Computed values

gas-phase dissociative ionization e⁻ + Bi(OMe) → Bi⁺ + OCH3 + 2 e⁻ | r2SCAN-D4//ωB97X-D3(BJ) (remark: not checked against measurements; an atom's spin-orbit lowering may be too small) | thermodynamic threshold energy at 0 K: 9.57 eV
bare W(110), surface W atom (bonded to 10 W, and to Ge of the adsorbate; 0.1 Å above the adsorbate-free surface's top heavy atom) beside reacted GeH4 (split into GeH (on W) and 3 × H (on W)), coverage 0.88 per nm² | r2SCAN ΔSCF on r2SCAN+rVV10 geometries (remark: its lab check passed, but had no case like this; other products may be lower) | binding energy Eb of the tungsten 4f7/2 level with respect to the Fermi energy after calibration to one experimental line: 31.22 eV | ΔBE(W 4f7/2) vs. the substrate peak: -0.17 eV | W 4f7/2 CLS in the initial-state approximation, relative to the substrate peak: 0.03 eV | final-state (screening) contribution to the W 4f7/2 binding energy shift from the substrate line: -0.20 eV
CdI2-type hafnium(IV) sulfide, C incorporated on the S sublattice | r2SCAN+rVV10 with HSE06 band edges | zero-phonon transition energy for electron capture by the q = +1 defect: 1.07 eV | lattice relaxation energy for electron capture by the +1 charge state: 0.49 eV | mean phonon energy ħω for electron capture at q = +1: 37 meV | lower bound on the Huang–Rhys factor S for electron capture in charge state +1: 13.3 | classical activation energy for non-radiative electron capture by a centre of charge +1: 0.17 eV | luminescence band width at 300 K for capture of an electron by the defect with charge +1: 0.40 eV
gaseous butanal, C atom (bonded to 2 H and 2 C; C-C 1.52 Å), isolated molecule | PBEsol ΔSCF on r2SCAN+rVV10 geometries | vacuum-referenced C 1s core-level binding energy calibrated against one experimental peak: 290.93 eV | C 1s CLS relative to C coordinated to 4 H in an isolated CH4 molecule: 0.09 eV
lone copper atom on a free-standing one-layer 1T-TiS2 membrane with two S vacancies, one in each face and as near each other as possible | HSE06+rVV10 on r2SCAN+rVV10 geometries (remark: not checked against measurements; the empty opening is metastable; assumes that the spin changes freely) | through-sheet diffusion barrier from the deepest site: 0.85 eV
gold (Fm-3m), free-standing (110) slab, 0.73 nm thick,, 5 atomic layers, 300 K, current along [1-10] | DFT (r2SCAN) (remark: not checked against measurements) | Sharvin conductance per unit width with EF shifted by -0.2 eV: 8.73 G₀/nm | Sharvin conductance per unit width with EF shifted by -0.1 eV: 8.88 G₀/nm | Sharvin conductance per unit width with EF shifted by +0.1 eV: 8.98 G₀/nm | Sharvin conductance per unit width with EF shifted by +0.2 eV: 9.12 G₀/nm
adsorbed layer of N atoms on Al/Ni-terminated NiAl(110), 0.94 nm² cell | rev-vdW-DF2 (remark: not checked against measurements; lies above a mixture of thinner and denser layers in rev-vdW-DF2) | mean reaction energy per adsorbate for forming the adlayer from N2(g), at 4.3 nm⁻²: -0.09 eV
Ti in place of one Si atom 1.6 Å below the Ni/Si-terminated NiSi(010) surface, axes b < a < c | rev-vdW-DF2 | Ti z-coordinate relative to the top atoms of the clean slab (positive towards vacuum): -1.50 angstrom | off-centre displacement of the titanium atom: 0.36 angstrom | shortest d(Ti–Ni): 2.34 angstrom | shortest d(Ti–Si): 2.70 angstrom | QTAIM charge of Ti: 1.28 e | maximum host-atom displacement Δr_max: 0.38 angstrom
tetragonal ZrO2 in P42/nmc with Ge on 6.25% of cation sites, dopants filling adjacent cation planes in sequence, normal to b of the polar phase, stress-free, Zr30Ge2O64 cell | r2SCAN+rVV10 (remark: not checked against measurements) | ε∞ (mean): 5.05
Lu-doped rocksalt AlN with 33.3% of the cation sites substituted, stress-free, one quasi-random Al32Lu16N48 cell | HSE06 on r2SCAN+rVV10 geometries (remark: the same calculation in r2SCAN+rVV10 missed its lab check) | energy relative to the wurtzite phase: 272.2 meV per formula unit
gas-phase ligand exchange Pt(MeCp)(CH3)3 + AlH(CH3)2 → PtH(MeCp)(CH3)2 + Al(CH3)3 | PBE0-D3(BJ)//ωB97X-D3(BJ) (remark: not checked against measurements) | molar reaction enthalpy ΔrH at T = 298 K: -58.9 kJ/mol
low-density amorphous InGaZnO4 (5.53 g/cm³), In atom (bonded to 6 O; 3.90 Å from the defect) at an O vacancy (charge +2; the missing O was bonded to 2 Ga and 3 Zn; nearest metals Zn at 2.1 Å, Ga at 2.2 Å, Zn at 2.4 Å, Zn at 2.4 Å and Ga at 2.8 Å) | DFT (r2SCAN) (remark: such values missed their lab check, which had only other elements; a learned potential made the glass; includes a lasting rearrangement of the glass) | C_Q(¹¹⁵In): -161 MHz | EFG asymmetry parameter η: 0.50
amorphous InGaZnO_x (In/Ga/Zn molar ratio 3/1/2), Ga atom (bonded to 5 O; 2.43 Å from the defect) at an O vacancy holding one H (charge +1; as H on metal; the missing O was bonded to 2 In and 1 Ga; nearest metals In at 2.0 Å, In at 2.4 Å, Ga at 2.4 Å, Ga at 3.2 Å and Zn at 3.5 Å) | DFT (r2SCAN) (remark: not checked against measurements; a learned potential made the glass; without the cell's charged background, about 0.2 eV higher per unit of positive charge; with the core hole its sign may differ) | Ga 1s BE shift (initial state only) vs. mean Ga BE of the defect-free film: 0.17 eV | Ga 1s binding energy shift in the initial-state approximation, relative to the same atom without the defect: 0.31 eV
reaction Ru(EtCp)(dmpd)* → Ru(CH3C(CH2)CC(CH2)CH3)(EtCp)* + H* on Ru(10-11), dmpd: 2,4-dimethylpentadienyl | RPBE//rev-vdW-DF2 (remark: this method puts whole depositions too far uphill) | energy of reaction with all species adsorbed separately: -2.33 eV
regular Ge-O bond near the interface of GeO2 on Ge(001), 1.4 Å into the amorphous GeO2 from interface 1, total charge 0, reaction: Ge-O + HF → Ge-F + H-O | r2SCAN+rVV10 (remark: one path at one site in one model; may include a change elsewhere in the stack; the bonds that change differ from those named; more than one step, with one saddle converged; not checked against measurements) | relative energy of the transition state (zero: separated neutral site and HF gas molecule): 0.02 eV
β-ZrSi (Cmcm) | RPBE (remark: not checked against measurements) | specific Sharvin conductance, (001) plane: 0.339 ×10¹⁵ S/m² | specific Sharvin conductance, (100) plane: 0.298 ×10¹⁵ S/m² | specific Sharvin conductance, (010) plane: 0.293 ×10¹⁵ S/m² | specific Sharvin conductance, (110) plane: 0.304 ×10¹⁵ S/m² | specific Sharvin conductance, (101) plane: 0.297 ×10¹⁵ S/m² | specific Sharvin conductance, (011) plane: 0.342 ×10¹⁵ S/m²